Computed values

surface reaction CHCCHCCHO_ads → CHCCHCCO_ads + H_ads on single-crystal Rh(100) by rev-vdW-DF2 → TS C···H distance (bond cleavage) 1.32 angstrom, magnitude of the imaginary vibrational wavenumber at the saddle point, slab kept rigid 311 cm-1, net Bader charge on the adsorbate in the activated complex -0.66 e, E_ZPE(TS) − E_ZPE(IS) -0.15 eV
reaction IrCp(CO)2* → Ir(cyclo[CCHCHCHCH])(CO)2* + H* on Ir(100) by rev-vdW-DF2 (remark: it probably has a faster way to split) → TS C···H distance (bond cleavage) 1.37 angstrom, magnitude of the imaginary vibrational wavenumber at the saddle point, slab kept rigid 432 cm-1, net Bader charge on the adsorbate in the activated complex -0.20 e, E_ZPE(TS) − E_ZPE(IS) -0.12 eV
reaction Ru(CH2CHCH2)2(cod)* → Ru(CH2CHCH2)(CH2CCH2)(cod)* + H* on Ru(0001) precovered with 1.9 CH2CHCH2 per nm², 1.59 nm² cell, cod: 1,5-cyclooctadiene by rev-vdW-DF2 → TS C···H distance (bond cleavage) 1.65 angstrom, magnitude of the imaginary vibrational wavenumber at the saddle point, slab kept rigid 907 cm-1, net Bader charge on the adsorbate in the activated complex -0.51 e, E_ZPE(TS) − E_ZPE(IS) -0.19 eV
reaction Pt(CH3)3(Cp)* → Pt(CH2)(CH3)2(Cp)* + H* on Si-terminated PtSi(011) (axes b < a < c) precovered with 15.8 Si per nm², 1.58 nm² cell by rev-vdW-DF2 (remark: the search may have missed a lower arrangement of the layer) → TS C···H distance (bond cleavage) 1.96 angstrom, magnitude of the imaginary vibrational wavenumber at the saddle point, slab kept rigid 554 cm-1, net Bader charge on the adsorbate in the activated complex -0.27 e, E_ZPE(TS) − E_ZPE(IS) -0.14 eV
elementary step CH₂CHCH₂* + O* → CH₂CHCH* + OH* on Pt(111) by rev-vdW-DF2 → TS C···H distance (bond cleavage) 1.36 angstrom, H-O bond length in the transition state (forming bond) 1.26 angstrom, magnitude of the imaginary vibrational wavenumber at the saddle point, slab kept rigid 1390 cm-1, net Bader charge on the adsorbate in the activated complex -0.48 e, E_ZPE(TS) − E_ZPE(IS) -0.16 eV
CH₂CH* → CH₂C* + H* on Al/Cu-terminated η2-CuAl(001) (axes b < c < a) by rev-vdW-DF2 → TS C···H distance (bond cleavage) 1.89 angstrom, magnitude of the imaginary vibrational wavenumber at the saddle point, slab kept rigid 673 cm-1, net Bader charge on the adsorbate in the activated complex -2.01 e, E_ZPE(TS) − E_ZPE(IS) -0.15 eV